{"compound": "rutile GeO2", "space_group": "P42/mnm", "method": "LAK", "hole conductivity effective mass (directional harmonic mean) [mₑ]": 1.372}
{"compound": "Pb3STe2", "space_group": "No. 139", "system": "biaxial ε_∥ = -0.8%, (001) plane", "method": "DFT (PBE)", "hole conductivity effective mass (directional harmonic mean) [mₑ]": 0.117, "ΔE vs. the undeformed cell [meV atom⁻¹]": 1.540, "average in-plane normal stress (+ tensile, − compressive) [GPa]": -0.936}
{"compound": "hexagonal LaCl3", "space_group": "P63/m", "method": "WC", "remark": "doubtful", "hole conductivity effective mass (directional harmonic mean) [mₑ]": 1.738}
{"compound": "ScIn2AlO6", "space_group": "R3", "method": "DFT (PBE)", "remark": "doubtful", "hole conductivity effective mass (directional harmonic mean) [mₑ]": 2.333}